Simulation summary

We ran r2SCAN on Cs4H4S2TeSe (space group Cm) and found that its volume per atom is 34.6 Å³/atom.